- amorphous InGaO_x (In/Ga = 1/1), O atom (bonded to 2 In and 1 Ga; 3.23 Å from the defect) at interstitial H (charge +1; as a hydroxyl; nearest metals In at 2.6 Å, In at 2.7 Å, In at 2.7 Å, In at 3.0 Å and Ga at 3.0 Å): r2SCAN (remark: such values missed their lab check; a learned potential made the glass; includes a lasting rearrangement of the glass) oxygen-17 quadrupolar coupling C_Q 5.56 MHz, quadrupolar asymmetry parameter η_Q 0.21
- (0001) surface of α-Al₂O₃ with 15.3 HF per nm² adsorbed on the clean surface, surface area of 1.37 nm² per cell: r2SCAN+rVV10 (remark: a rebuilt layer, which a real surface needn't reach) number of broken back bonds per cell 49